r²SCAN run on NiCo2S4 (Fd-3m) finished: field gradient's asymmetry (S) = 0.00, quadrupole coupling size (S) = 0.611 MHz, highest NQR line (S) = 0.306 MHz
r²SCAN run on chalcopyrite zinc germanium arsenide finished: electron mass (in the ab plane) = 0.053 m_e, electron mass (along c) = 0.048 m_e
r²SCAN run on V₂W₃Mo (C2/m, no. 12) finished: energy of formation = -0.1 eV per atom
r2SCAN+rVV10 run on La₄Sb₂O (I4/mmm, no. 139) finished: reflectance (450 nm) = 29 %, reflectance (550 nm) = 35 %, reflectance (633 nm) = 35 %, reflectance (650 nm) = 35 %